Si-I, Ge–Li complex (Ge(Si)–Li(i)), charge state +1 by r2SCAN meta-GGA (remark: such values missed their lab check; one k-point can split like atoms by about 0.3 eV; the frozen core may make Si's shifts 10 to 20% too large) → Si 2p ΔBE (initial state, defective minus perfect crystal, 3-atom average at 2.3 Å from the defect center) 0.49 eV, Si 2p ΔBE (initial state, defective minus perfect crystal, 3-atom average at 3.1 Å from the defect center) 0.50 eV, Si 2p ΔBE (initial state, defective minus perfect crystal, 4-atom average at 3.6 Å from the defect center) 0.44 eV, initial-state Si 2p core-level binding energy shift relative to the pristine crystal for an atom 4.0 Å from the defect center 0.26 eV, Si 2p ΔBE (initial state, defective minus perfect crystal, 3-atom average at 4.8 Å from the defect center) 0.22 eV
beta-Si3N4 (space group P63/m), interstitial Au, charge -1 by r2SCAN meta-GGA (remark: such values missed their lab check; the frozen core may make Si's shifts 10 to 20% too large) → Si 2p ΔBE (initial state, defective minus perfect crystal, 3-atom average at 2.6 Å from the defect center) -0.30 eV, Si 2p ΔBE (initial state, defective minus perfect crystal, 3-atom average at 3.1 Å from the defect center) -0.35 eV, initial-state Si 2p core-level binding energy shift relative to the pristine crystal for an atom 4.0 Å from the defect center -0.38 eV
4H-SiC, Hf replacing Si (HfSi), 4H phase, q = 0, Si lattice site with 4 Si–C distances of 1.88–1.89 Å by r2SCAN meta-GGA (remark: such values missed their lab check; the frozen core may make Si's shifts 10 to 20% too large) → Si 2p ΔBE (initial state, defective minus perfect crystal, 9-atom average at 3.1 Å from the defect center) -0.01 eV, initial-state Si 2p core-level binding energy shift relative to the pristine crystal for an atom 3.2 Å from the defect center 0.01 eV, initial-state Si 2p core-level binding energy shift relative to the pristine crystal for an atom 4.9 Å from the defect center 0.16 eV
Si2N2O (space group Cmc21), vacancy of N next to interstitial H, charge -2 by r2SCAN meta-GGA (remark: such values missed their lab check; the frozen core may make Si's shifts 10 to 20% too large) → initial-state Si 2p core-level binding energy shift relative to the pristine crystal for an atom 1.1 Å from the defect center -2.38 eV, initial-state Si 2p core-level binding energy shift relative to the pristine crystal for an atom 1.8 Å from the defect center -2.41 eV, initial-state Si 2p core-level binding energy shift relative to the pristine crystal for an atom 2.1 Å from the defect center -2.37 eV, initial-state Si 2p core-level binding energy shift relative to the pristine crystal for an atom 2.8 Å from the defect center -1.71 eV, initial-state Si 2p core-level binding energy shift relative to the pristine crystal for an atom 3.3 Å from the defect center -1.39 eV